First-principles data

Q: What does GGA-PBE give for HfTaSi (P4/nmm)?
A: The volume is 18 Å³ per atom.

Task: estimate the r²SCAN result for Co3Mn3B2 (Amm2).
Answer: volume 10 Å³ per atom